We ran r2SCAN+U on Fe7O12 in R-3, no. 148 and found that its formation energy is -1.44 eV/atom.

When Li2Fe5F12 in C2/m is calculated with PBE, the formation energy is -2.10 eV/atom.

We ran r2SCAN+rVV10 on Ni2TaSi2 in I4/mmm, no. 139 and found that its formation energy is -0.53 eV/atom.

We ran PBE on SnRu2U in Fm-3m, no. 225 and found that its formation energy is -0.22 eV/atom.

We ran r2SCAN on IrReSc2 in Fm-3m, no. 225 and found that its formation energy is -0.41 eV/atom.

We ran r2SCAN+rVV10 on MgPbGe2O6 in R-3, no. 148 and found that its formation energy is -2.04 eV/atom.

We ran r2SCAN+U on Mo6Os2Rb2O27 in R-3, no. 148 and found that its formation energy is -1.75 eV/atom.

We ran r2SCAN on SnHgCs2 in Cmcm, no. 63 and found that its formation energy is -0.35 eV/atom.

We ran HSE06 on KSr2Ta3O10 in P4/mmm and found that its formation energy is -3.00 eV/atom.

We ran r2SCAN on Zn2Cu3Zr2 in R-3m, no. 166 and found that its formation energy is -0.20 eV/atom.

When SnSr3Se4 in Cmc2_1, no. 36 is calculated with r2SCAN+rVV10, the formation energy is -1.91 eV/atom.

When Na3Fe2O2S2 in C2/c is calculated with r2SCAN, the formation energy is -1.38 eV/atom.

We ran r2SCAN on GeN2H2 in I-42d and found that its formation energy is -0.25 eV/atom.

When La2Ir2Pt2P3 in I-4m2 is calculated with r2SCAN, the formation energy is -1.26 eV/atom.

When Mo2ScTlO8 in P-3m1, no. 164 is calculated with r2SCANh, the formation energy is -2.38 eV/atom.

When Ir6Sc2B in Fm-3m, no. 225 is calculated with r2SCAN, the formation energy is -0.82 eV/atom.